Computed values

ZrNiP [#187] by DFT (PBEsol) => elastic stiffness coefficient c13 116.2 GPa, elastic stiffness coefficient c33 244.6 GPa, elastic stiffness coefficient c44 115.0 GPa, unscreened plasma energy averaged over polarisation directions 4.436 eV, Drude ħω_p (ab-plane component) 4.343 eV, Drude plasma energy ħω_p along the c axis 4.617 eV